First-principles data

## orthorhombic Ti-Ru-Pt compound Ti₂RuPt₅ [Pbam, #55], neutral titanium-on-platinum antisite defect (site 3 of 3), 32-atom cell
r2SCAN results
average nearest-neighbor outward relaxation at the defect site: 0.000 Å
maximum host-atom displacement Δr_max: 0.154 Å

## K2HfTeO6 [Fm-3m], neutral O vacancy, 40-atom cell
r2SCAN results
average nearest-neighbor outward relaxation at the defect site: 0.033 Å
maximum host-atom displacement Δr_max: 0.267 Å

## trigonal gallium aluminum phosphide Ga₃AlP₄ [P3m1, #156], neutral gallium-on-phosphorus antisite defect (site 3 of 8), 48-atom cell
r2SCAN results
average nearest-neighbor outward relaxation at the defect site: 0.071 Å
maximum host-atom displacement Δr_max: 0.115 Å

## tetragonal Mg-Rh-Zn compound Mg₂Rh₂Zn [P4/mbm, #127], neutral zinc monovacancy, 40-atom cell
r2SCAN results
average nearest-neighbor outward relaxation at the defect site: -0.111 Å
maximum host-atom displacement Δr_max: 0.128 Å